{"formula": "PbGe2O6", "sg": "P321, #150", "case": "(11-21) slab", "xc": "r2SCAN", "surface energy [J/m2]": 1.17}
{"formula": "SrNaI3", "sg": "R-3, #148", "case": "(01-15) slab", "xc": "r2SCAN", "surface energy [J/m2]": 0.15}
{"formula": "ZnHgMg2Te4", "sg": "I-4, #82", "case": "(110) slab", "xc": "r²SCAN+rVV10", "surface energy [J/m2]": 0.40}
{"formula": "ThZnO3", "sg": "Pnma, #62", "case": "(121) slab", "xc": "r2SCAN", "surface energy [J/m2]": 1.14}
{"formula": "trimagnesium diantimonide (Mg3Sb2)", "sg": "I4_1/acd, #142", "case": "(101) slab", "xc": "r2SCAN", "remark": "perhaps lowered by a distortion", "surface energy [J/m2]": 0.58}
{"formula": "Mn2TiK3Sb3Te", "sg": "Cm, #8", "case": "(001) slab", "xc": "r²SCAN+rVV10", "remark": "may be polar", "surface energy [J/m2]": 0.25}
{"formula": "TlZr3F13", "sg": "P-3m1", "case": "(10-11) surface", "xc": "r²SCAN+rVV10", "remark": "perhaps lowered by a distortion", "surface energy [J/m2]": 0.38}
{"formula": "TcCaSiO5", "sg": "C2/c, #15", "case": "(11-1) slab", "xc": "r2SCAN", "surface energy [J/m2]": 1.41}
{"formula": "MnMgCaN2", "sg": "P3m1, #156", "case": "(01-11) slab", "xc": "r2SCAN", "surface energy [J/m2]": 1.01}
{"formula": "HgSiS2F6", "sg": "P-1, #2", "case": "(110) slab", "xc": "r2SCAN", "surface energy [J/m2]": 0.07}
{"formula": "K6RbCs2P3", "sg": "P-3m1, #164", "case": "(10-12) slab", "xc": "r2SCAN", "remark": "may be polar", "surface energy [J/m2]": 0.25}
{"formula": "AlBe8Mn18Si27", "sg": "P4mm, #99", "case": "(110) slab, no spin", "xc": "r2SCAN", "surface energy [J/m2]": 2.04}
{"formula": "MgLa2GeO6", "sg": "P-1, #2", "case": "(01-1) slab", "xc": "r2SCAN", "surface energy [J/m2]": 1.27}
{"formula": "MoNaO2", "sg": "R-3m, #166", "case": "(0001) slab", "xc": "r2SCAN", "surface energy [J/m2]": 0.86}
{"formula": "Al4Ni3Mn", "sg": "R-3m, #166", "case": "(0001) slab", "xc": "r2SCAN", "surface energy [J/m2]": 1.54}
{"formula": "AlSi5B23", "sg": "P1", "case": "(1-10) surface", "xc": "r²SCAN+rVV10", "surface energy [J/m2]": 1.99}
{"formula": "Sn5OsRu8ReTa3Lu2", "sg": "P1, #1", "case": "(130) slab", "xc": "r2SCAN", "surface energy [J/m2]": 2.13}
{"formula": "β′-arsenic(III) telluride", "sg": "P2_1/m, #11", "case": "(001) slab", "xc": "r²SCAN+D4", "surface energy [J/m2]": 0.14}
{"formula": "Tc2CrO2F7", "sg": "C2/c, #15", "case": "(011) slab", "xc": "r2SCAN", "surface energy [J/m2]": 1.03}
{"formula": "InZn2LiTe4", "sg": "I-4, #82", "case": "(100) slab", "xc": "r2SCAN", "surface energy [J/m2]": 0.57}
{"formula": "TcTi2Mn3O9", "sg": "P3c1, #158", "case": "(01-12) slab", "xc": "r²SCAN+U", "surface energy [J/m2]": 1.31}
{"formula": "BaMgSbBr", "sg": "P4/nmm", "case": "(102) surface", "xc": "r2SCAN", "surface energy [J/m2]": 0.31}
{"formula": "skutterudite CoAs3", "sg": "Im-3", "case": "(100) surface, no spin", "xc": "r2SCAN", "surface energy [J/m2]": 1.18}
{"formula": "Rh6MnMo", "sg": "P-6m2, #187", "case": "(0001) slab", "xc": "r²SCAN+rVV10", "surface energy [J/m2]": 2.74}
{"formula": "PbMgCa", "sg": "Pnma, #62", "case": "(112) slab", "xc": "r2SCAN", "surface energy [J/m2]": 0.72}
{"formula": "Bi3SrBa2Cs3", "sg": "Amm2, #38", "case": "(111) slab", "xc": "r²SCAN+rVV10", "remark": "may be polar", "surface energy [J/m2]": 0.39}
{"formula": "InCo2Th2", "sg": "P4/mbm, #127", "case": "(211) slab, no spin", "xc": "r2SCAN", "remark": "perhaps lowered by a distortion", "surface energy [J/m2]": 1.19}
{"formula": "GaFe6Mn", "sg": "P-6m2, #187", "case": "(20-21) slab", "xc": "r2SCAN", "surface energy [J/m2]": 2.06}
{"formula": "MnCo2Si", "sg": "Cmcm, #63", "case": "(110) slab", "xc": "r2SCAN", "surface energy [J/m2]": 2.36}
{"formula": "bcc Fe", "sg": "Im-3m", "case": "(100) surface", "xc": "r2SCAN", "surface energy [J/m2]": 2.35, "experimental value": "Fe (Im-3m): mean surface energy 1.95 J/m²"}
{"formula": "MnNb2", "sg": "I4/mmm, #139", "case": "(103) slab, no spin", "xc": "r2SCAN", "surface energy [J/m2]": 2.53}
{"formula": "AlPt2Li", "sg": "P2_1, #4", "case": "(10-2) slab", "xc": "r2SCAN", "surface energy [J/m2]": 1.38}